Compound; Space group; Functional; Result
sodium gold antimonide (Na₂AuSb₂); No. 12; r2SCAN+rVV10; "⟨q_Bader⟩(Na) 0.83 e; ⟨q_Bader⟩(Au) -0.81 e; ⟨q_Bader⟩(Sb) -0.43 e"
Nb₂O₃F₃; No. 166; DFT (r2SCAN); "⟨q_Bader⟩(Nb) 2.80 e; ⟨q_Bader⟩(O) -1.11 e; ⟨q_Bader⟩(F) -0.76 e"